Simulation summary

* MgTiMoP3O12 (No. 161): r2SCAN+U rigidity modulus 52 GPa, Young's modulus (Y) 137 GPa
* PtCuSbS2 (No. 62): r2SCAN+rVV10 rigidity modulus 38 GPa, Young's modulus (Y) 101 GPa
* In3Pd4Sc (No. 139): r2SCAN meta-GGA rigidity modulus 41 GPa, Young's modulus (Y) 113 GPa
* Y7In8GeTe16 (R-3m): r2SCAN meta-GGA rigidity modulus 21 GPa, Young's modulus (Y) 53 GPa
* ZrPbO4 (No. 88): r2SCAN+rVV10 rigidity modulus 45 GPa, Young's modulus (Y) 125 GPa
* Mo2O3 (R-3c): r2SCAN meta-GGA rigidity modulus 169 GPa, Young's modulus (Y) 426 GPa
* MgTlLiSe3 (No. 8): r2SCAN+rVV10 rigidity modulus 14 GPa, Young's modulus (Y) 37 GPa
* AcSb (No. 225): r2SCAN+rVV10 rigidity modulus 33 GPa, Young's modulus (Y) 82 GPa
* AlGeO2 (No. 166): r2SCAN meta-GGA rigidity modulus 97 GPa, Young's modulus (Y) 242 GPa
* Ti8C4N3 (No. 12): r2SCAN meta-GGA rigidity modulus 181 GPa, Young's modulus (Y) 438 GPa
* In3Sc7N2 (No. 139): r2SCAN meta-GGA rigidity modulus 49 GPa, Young's modulus (Y) 126 GPa
* Ca2K3F7 (No. 139): r2SCAN+rVV10 rigidity modulus 23 GPa, Young's modulus (Y) 59 GPa
* SrCa6O17P4 (No. 166): r2SCAN meta-GGA rigidity modulus 48 GPa, Young's modulus (Y) 124 GPa
* Bi12Ir4Sr (No. 204): r2SCAN+rVV10 rigidity modulus 40 GPa, Young's modulus (Y) 104 GPa
* platinum sesquisulfide (No. 166): r2SCAN+D4 rigidity modulus 37 GPa, Young's modulus (Y) 90 GPa
* K2NiF4-type MnSr2O4: r2SCAN+U rigidity modulus 85 GPa, Young's modulus (Y) 212 GPa
* PdNi7Si8 (No. 2): DFT (PBEsol) rigidity modulus 82 GPa, Young's modulus (Y) 213 GPa
* La2Ru (Pnma): r2SCAN meta-GGA rigidity modulus 18 GPa, Young's modulus (Y) 47 GPa
* CsHg3 (P63/mmc): r2SCAN+rVV10 rigidity modulus 4 GPa, Young's modulus (Y) 11 GPa
* Sn3In4O12 (No. 2): r2SCAN meta-GGA rigidity modulus 69 GPa, Young's modulus (Y) 185 GPa
* Ag2CuSbTe4 (I-42m): r2SCAN meta-GGA rigidity modulus 13 GPa, Young's modulus (Y) 34 GPa
* BiIn2Te (No. 123): r2SCAN+rVV10 rigidity modulus 25 GPa, Young's modulus (Y) 64 GPa
* La2H4Se (No. 166): r2SCAN meta-GGA rigidity modulus 45 GPa, Young's modulus (Y) 112 GPa
* Fe7Mn6 (No. 139): r2SCAN meta-GGA rigidity modulus 59 GPa, Young's modulus (Y) 150 GPa
* Be31ZnO32 (No. 42): r2SCAN meta-GGA rigidity modulus 133 GPa, Young's modulus (Y) 328 GPa
* Cu2SiTe2Se (No. 36): r2SCAN+rVV10 rigidity modulus 29 GPa, Young's modulus (Y) 75 GPa
* GeAs2Se4 (No. 166): r2SCAN+D4 rigidity modulus 27 GPa, Young's modulus (Y) 67 GPa
* Sc2CoIn (Fm-3m): r2SCAN meta-GGA rigidity modulus 47 GPa, Young's modulus (Y) 120 GPa
* Zr2Te3 (No. 148): r2SCAN meta-GGA rigidity modulus 36 GPa, Young's modulus (Y) 89 GPa
* Al24Ti7Sc (No. 123): r2SCAN meta-GGA rigidity modulus 92 GPa, Young's modulus (Y) 217 GPa
* Zn2TaN3 (Pmc21): r2SCAN+rVV10 rigidity modulus 50 GPa, Young's modulus (Y) 133 GPa
* LiScZn17 (R3m): r2SCAN+rVV10 rigidity modulus 46 GPa, Young's modulus (Y) 118 GPa